Computed values

1. Li₂BaGeSe₄ (I-42m, tetragonal): DD-RSH-CAM with spin-orbit coupling calculated lowest direct band-to-band transition energy minus band gap in DD-RSH-CAM 0.00 eV